DFT results

With r²SCAN+rVV10, we obtain for the band of the symmetric C-H stretch of CH3 bonded to Si (2 modes per cell) at the reacting site before the step O-H* + O-SiMe2(NMe2)* → (O)2SiMe2* + HNMe2 (earlier: SiMe2(NMe2)2 binds at O-H and loses NMe2 as HNMe2) on SiO2 (amorphous, surface OH: 4.1 nm⁻²) (computational cell 1.5 nm² in area) (remark: not checked against measurements; one small patch, and a learned potential made the glass) an out-of-plane IR intensity per cell of 5.4 km/mol.
With r²SCAN, we obtain for the Al-H pair (Al on Ru's site and interstitial H) in Ru in P63/mmc (96-site supercell, 3.28 Å apart, sharing 3 host neighbours, H beside 6 Ru) a change in relaxation volume upon pair formation of -0.1 Å^3, a maximum host-atom displacement of 0.05 angstrom, a net Bader charge of aluminum of 2.00 e, a d_min(Al-Ru) of 2.66 angstrom, a displacement of Al from the ideal lattice site of 0.00 angstrom and a net Bader charge of hydrogen of -0.20 e.
Calculations on I⁻ formation from gaseous NiI2 by electron-induced ion-pair dissociation, leaving NiI⁺ with PBE0-D3(BJ)//ωB97X-D3(BJ) (remark: not checked against measurements; a ground state's spin is unsure) yield a thermodynamic threshold energy at 0 K of 8.01 eV.
Calculations on one He atom in amorphous silicon nitride with 20 at.% incorporated H (SiN:H, simulated as Si44N62H26) (guest in the most stable position of one cell, its centre 2.25 Å from the nearest atom of the empty glass, nearest guest–host pair He–H at 2.29 Å) with PBE0-D3(BJ) on r²SCAN+rVV10 geometries (remark: not checked against measurements; the glass is a bond-switching model) yield a solution energy (relative to the free gas, negative if bound) of 0.01 eV.